As2Ga2InN (space group P3m1, No. 156) by PBE+D3(BJ) => density of states within about 0.2 eV of the Fermi level 0.123 states/eV per atom
ReSSe (space group P63mc) by r2SCAN+rVV10 (remark: doubtful: it relaxed to a cell whose proportions differ from the given one's by over 8%) => density of states within about 0.2 eV of the Fermi level 0.932 states/eV per atom
MgZrRuGa (space group F-43m) by LDA => density of states within about 0.2 eV of the Fermi level 0.601 states/eV per atom, mean Fermi velocity 4.535 10⁵ m/s
SeSnTe3W (space group P3m1, No. 156), lattice fixed to that of WReSeTe3 by PBE+D3(BJ) => density of states within about 0.2 eV of the Fermi level 0.408 states/eV per atom
GaAlBi2 (space group P3m1) by WC => density of states within about 0.2 eV of the Fermi level 0.048 states/eV per atom, shear modulus (Hill average) 21.49 GPa, Young's modulus (Hill average) 55.27 GPa, elastic constant C11 74.64 GPa, elastic constant C12 31.46 GPa, elastic constant C13 22.15 GPa
Ge4MnSe2Te3 (space group I4mm, No. 107), +2% [001] uniaxial strain by PBE (remark: doubtful) => density of states within about 0.2 eV of the Fermi level 0.085 states/eV per atom, spin polarisation near the Fermi level 16.68 %, energy relative to the unstrained cell 1.918 meV/atom
beta-AuCd, (001) plane strained biaxially by +1.6% by revPBE => density of states within about 0.2 eV of the Fermi level 0.251 states/eV per atom, mean Fermi velocity 15.07 10⁵ m/s, energy relative to the unstrained cell 2.949 meV/atom, mean in-plane stress, positive in tension 1.055 GPa
C4Mo3Ta (space group Cmmm, No. 65) by vdW-DF-cx => density of states within about 0.2 eV of the Fermi level 0.553 states/eV per atom
NbO6Pb2Sn (space group P4/mmm, No. 123) by r2SCAN => density of states within about 0.2 eV of the Fermi level 0.312 states/eV per atom
CoMnNi2 (space group Pmmm, No. 47), uniaxial [010] strain of +1.5%, laterally clamped by BLYP => density of states within about 0.2 eV of the Fermi level 0.910 states/eV per atom, mean Fermi velocity 2.751 10⁵ m/s, spin polarisation near the Fermi level -27.25 %, largest spin moment on one atom 3.232 μB
TiMo2NiSi4 (space group Pm) by PBE => density of states within about 0.2 eV of the Fermi level 0.500 states/eV per atom
MoS4Ta (space group P-6m2, No. 187) by optB88-vdW => density of states within about 0.2 eV of the Fermi level 0.392 states/eV per atom
FePd3 (space group Pmmn, No. 59) by vdW-DF => density of states within about 0.2 eV of the Fermi level 0.613 states/eV per atom, spin polarisation near the Fermi level -53.71 %, largest spin moment on one atom 3.318 μB; vs experiment: FePd3 (Cu3Au type, Pm-3m): ordered moment 2.73 μB (for Fe, 300 K, neutron diffraction and magnetization)
Au4Br2ClN3 (space group C2, No. 5), uniaxial [100] strain of +3%, laterally clamped by PBE (remark: doubtful) => density of states within about 0.2 eV of the Fermi level 0.311 states/eV per atom
CoCs2F6Na (space group Fm-3m, No. 225) by TPSS => density of states within about 0.2 eV of the Fermi level 0.757 states/eV per atom, spin polarisation near the Fermi level -100 %, largest spin moment on one atom 3.102 μB
Al2CuLi (space group P-3m1, No. 164), lattice fixed to that of PdCuAl2 by PBEsol => density of states within about 0.2 eV of the Fermi level 0.427 states/eV per atom, mean Fermi velocity 9.148 10⁵ m/s
Br2CuO2Sr2 (space group I4/mmm, No. 139) by LDA+U => density of states within about 0.2 eV of the Fermi level 0.123 states/eV per atom
CoNi2Si6 (space group Immm), at 5 GPa by r2SCAN => density of states within about 0.2 eV of the Fermi level 0.117 states/eV per atom
Ti4CdSnC2 (space group P-6m2) by WC => density of states within about 0.2 eV of the Fermi level 0.400 states/eV per atom
SnGe (space group P63mc), -2.4% uniaxial strain along [0001] by PW91 => density of states within about 0.2 eV of the Fermi level 0.048 states/eV per atom, energy relative to the unstrained cell 5.555 meV/atom, uniaxial stress, positive in tension -2.457 GPa
Ta5Al2C3 (space group R-3m), +2% biaxial strain in the (0001) plane, other dimensions held by r2SCAN => density of states within about 0.2 eV of the Fermi level 0.223 states/eV per atom, energy relative to the unstrained cell 17.94 meV/atom, mean in-plane stress, positive in tension 9.990 GPa
Ag3BY (space group Pm-3m, No. 221) by LDA => density of states within about 0.2 eV of the Fermi level 0.391 states/eV per atom
Fe5Ni3 (space group C222, No. 21), (001) plane strained biaxially by +1% by PBEsol => density of states within about 0.2 eV of the Fermi level 0.888 states/eV per atom, spin polarisation near the Fermi level -48.06 %, largest spin moment on one atom 2.567 μB, energy relative to the unstrained cell 2.275 meV/atom, mean in-plane stress, positive in tension 3.715 GPa
CdO4Sn2Zn (space group Pmm2, No. 25), P = 9 GPa by PBE+D3(BJ) => density of states within about 0.2 eV of the Fermi level 0.110 states/eV per atom
Ru2Co (space group Fmmm) by LDA (VWN) => density of states within about 0.2 eV of the Fermi level 1.751 states/eV per atom, mean Fermi velocity 3.078 10⁵ m/s, spin polarisation near the Fermi level -19.00 %, largest spin moment on one atom 1.504 μB
PtRu (space group P-6m2, No. 187), P = 8 GPa by rev-vdW-DF2 => density of states within about 0.2 eV of the Fermi level 1.368 states/eV per atom, mean Fermi velocity 3.666 10⁵ m/s
AuZr (space group Pm-3m, No. 221), lattice fixed to that of TiAu by LDA => density of states within about 0.2 eV of the Fermi level 0.963 states/eV per atom, mean Fermi velocity 5.123 10⁵ m/s
hcp La (space group P63/mmc), +2.4% uniaxial strain along [11-20], other dimensions held by PBEsol => density of states within about 0.2 eV of the Fermi level 1.868 states/eV per atom, mean Fermi velocity 3.492 10⁵ m/s, energy relative to the unstrained cell 2.547 meV/atom, uniaxial stress, positive in tension 1.012 GPa
RhRu9 (space group P-6m2, No. 187), (0001) plane strained biaxially by -1.2% by PBEsol => density of states within about 0.2 eV of the Fermi level 0.803 states/eV per atom, energy relative to the unstrained cell 8.878 meV/atom, mean in-plane stress, positive in tension -9.272 GPa
Pd3CoSe2Te2 (space group P3m1), +2.4% biaxial strain in the (0001) plane, other dimensions held by PBE => density of states within about 0.2 eV of the Fermi level 0.772 states/eV per atom, energy relative to the unstrained cell 14.91 meV/atom, mean in-plane stress, positive in tension 4.867 GPa
Co3MnPbSi3 (space group R3, No. 146) by LDA => density of states within about 0.2 eV of the Fermi level 0.676 states/eV per atom, spin polarisation near the Fermi level -45.37 %, largest spin moment on one atom 1.303 μB
Ge2PdPt5Si (space group Amm2, No. 38), P = 3 GPa by r2SCAN+rVV10 => density of states within about 0.2 eV of the Fermi level 0.209 states/eV per atom